Computed values

1. L10 IrMn in P4/mmm, +5.4% shear strain between [110] and [001]: r2SCAN meta-GGA average nearest-neighbor distance 2.579 Å, d_min(Mn–first shell) 2.579 Å, longest Mn bond length in the first coordination shell 2.762 Å
2. Mg2HgZn2S5 in R3m, on the lattice of Mg2HgZn2Se5: HSE06 hybrid DFT average nearest-neighbor distance 2.520 Å, average distance from the S site to its 4 nearest neighbors 2.555 Å